| Crystal | Space group | System | Theory | Remark | Result |
|---|---|---|---|---|---|
| La2Co3NiP4 | P-4m2 | (001) surface, ending in half a plane of La over Co | r2SCAN meta-GGA | - | WF 1.9 eV |
| Zn4Se3S | No. 215 | self-trapped hole polaron | r2SCAN meta-GGA | no self-trapped carrier was found | E_trap 0.00 eV |
| orthorhombic diantimony triselenide | - | P_Sb, site 4c at 0.03 0.25 0.17 | HSE06 hybrid DFT | further charges may be stable | (0/+2) thermodynamic transition level above the valence band edge 0.30 eV; (0/+2) thermodynamic transition level below the conduction band edge 1.14 eV; (−2/0) thermodynamic transition level above the valence band edge 1.41 eV; (−2/0) thermodynamic transition level below the conduction band edge 0.04 eV |
| (001)-oriented α-cobaltous sulfate surface | - | a half layer of Co termination above O | r2SCAN+U | - | surface LUMO depth below the bulk conduction band minimum 0.80 eV; mean in-plane tensile surface stress -0.3 N/m |